We ran PET-OMat-S+D3(BJ) (machine-learned potential) on InGaSe2 (space group P63mc) and found that its elastic constant C44 is 8.83 GPa and its ν_VRH is 0.276.
When MgCd3Zn2O6 (space group Cm) is calculated with MACE-MPA-0 (machine-learned potential), the V/N is 12.0 Å³ per atom.
When a neutral vacancy on the Si sublattice in TiGeSi2O8 (space group Immm) (36 atoms per supercell, pure elements as reference) is calculated with MACE-MPA-0 (machine-learned potential), the E_form is 13.15 eV.
We ran HSE06@PBE on the (11-20) surface of In2PAs (space group P3m1) (6.3 Å film) and found that its calculated energy gap is 1.68 eV.
We ran PET-OMat-S (machine-learned potential) on intermetallic Mg2AgZn(110) surface (space group Fm-3m) (9.4-Å-thick slab) and found that its E_surf is 0.69 J/m2.
When an As-for-Se substitution in HfSSe (space group P-6m2) (1/8 substitution) is calculated with r2SCAN+D3(BJ), the substitutional energy is 2.12 eV.
When an ultrathin sheet of gallium selenide (GaSe) is calculated with r²SCAN, the calculated largest energy gap near the Fermi level is 2.264 eV and the calculated energy separation between the highest filled and lowest empty states is 2.264 eV.
We ran r²SCAN on ordered In0.4Al0.6As0.8P0.2 (space group Imm2) and found that its calculated energy gap is 1.27 eV.
When B2 AlCo (space group Pm-3m) is calculated with EAM (force field) (remark: doubtful: the cell and its end members may not have kept one structure), the mixing enthalpy (reference states: Al and Co, both in space group Fm-3m) is 68.42 meV per atom.
When a (100) slab of calcium cadmium fluoride CaCdF4 (space group C2/m) (18.7-Å-thick slab) is calculated with PBEsol, the E_surf is 0.40 J/m2.
When ordered InAl0.5Ga0.5O3 (space group Pm) is calculated with PBE, the polycrystalline transverse sound velocity is 3.589 km s⁻¹ and the elastic Debye temperature θD is 527.7 K.
When rock-salt yttrium nitride(001) surface (space group Fm-3m) (9.7-Å-thick slab) is calculated with BLYP, the ionization potential is 2.57 eV.
When Si3GeSn2 (space group Imm2) is calculated with PBEsol, the formation energy is 0.12 eV per atom.
We ran HSE06@PBE on α-LiSiNO(100) surface (10.4-Å-thick slab) and found that its ionization potential is 7.02 eV.
When iron palladium (FePd) (space group P63/mmc) is calculated with PBEsol, the a-axis length is 2.683 Å and the unit-cell edge length c is 8.503 Å.
We ran r²SCAN on zinc-blende Sn0.5Ge0.5 and found that its V/N is 28.8 Å³ per atom.